| formula | symmetry | system | functional | result |
|---|---|---|---|---|
| CuNi3O6 | P1 | double counting: following, bands: pbesol, kelvin: 600 | PBEsol+DMFT at 600 K, paramagnetic | band gap of the paramagnetic state from DMFT 0.0 eV; DMFT long-time local moment along one axis in the paramagnetic state, maximum over sites 0.88 Bohr magnetons; highest DMFT-calculated instantaneous local moment along the quantization axis 1.38 Bohr magnetons |
| CePd2Sn2 | P21/m, #11 | - | r²SCAN | density 8.72 g/cc; E_hull (compound itself excluded from the hull) -9 meV per atom; energy of cohesion 4.54 eV atom⁻¹; D(E_F) 0.58 per eV per atom |